Compound & Symmetry & Case & Functional & Remark & q_max (stable charge states) [e] & Lowest stable defect charge state [e] \\
\hline
zinc-blende boron phosphide & - & barium atom occupying a boron lattice site (Ba_B) & r2SCAN with HSE06 band edges & a further charge may be stable; this method missed its lab check & 1 & -1 \\
Ga7AlAs8 & F-43m & interstitial Au, an ordered alloy & r2SCAN with HSE06 band edges & a lower state may be missing & 1 & -1 \\